Formula  Symmetry  Method  Zr 4d contribution to N(EF) in states per eV per Zr atom  Pd 4d contribution to N(EF) in states per eV per Pd atom  Au 5d contribution to N(EF) in states per eV per Au atom
ZrPd₄Au₇  P1̄  r2SCAN  0.82  0.25  0.10